Simulation summary

We ran r2SCAN on Sc2CoAl4Ge2 [I4/mmm, #139] and found that its lattice constant a is 4.013 Å, its length of lattice vector c is 18.77 Å, its D_calc is 4.416 g/cm3, its ⟨d_NN⟩ is 2.546 Å and its minimum distance between any two atoms is 2.382 Å.

We ran r2SCAN on a sodium-on-silicon substitution (Na(Si)) (site 2 of 2) in 4H-SiC [P63mc, #186] (1/16 substitution) and found that its lattice constant a is 3.097 Å, its length of lattice vector c is 10.23 Å, its ⟨d_NN⟩ (dopant site, 4-fold coordination) is 2.223 Å and its relative change in volume per atom is 2.791 %.